A slab cut parallel to the (110) plane of V-Mo-Pd compound V2MoPd (≈11-Å-thick layer) was studied in DFT-HSE06, where its DOS within ~0.2 eV of E_F equals 0.650 states/eV per atom.